With CHGNet 0.3.0+D3(BJ) (machine-learned potential), we obtain for orthorhombic Ba2TiSnO6 (barium titanium tin oxide) (space group Pmm2, No. 25) (+1% biaxial strain in the (001) plane) a strain-induced change in total energy of 2.299 meV atom⁻¹ and a ⟨σ∥⟩ (tension positive) of 2.656 GPa.
With PBE+D3(BJ), we obtain for 2H-tungsten diselenide (-1.5% uniaxial strain along [0001]) an ε(0) of 13.7. As measured, unstrained WSe2 (P63/mmc) has a static permittivity of 9 (along c).